First-principles data

Compound	Symmetry	Method	Bulk modulus B [GPa]
Hf₂₄CrGe₁₅	Imm2, #44	r²SCAN	140
La₂Ni₃Rh	R-3m, #166	r²SCAN	119
Sc₅SiTe₄	I4/m, #87	r2SCAN+rVV10	66
Bi₆MoO₁₂	R-3, #148	r2SCAN+rVV10	84